Computed values

At the r²SCAN+rVV10 level, elpasolite Cs₂NaScBr₆ in Fm3̄m shows a net spin moment of 0.00 μB/atom.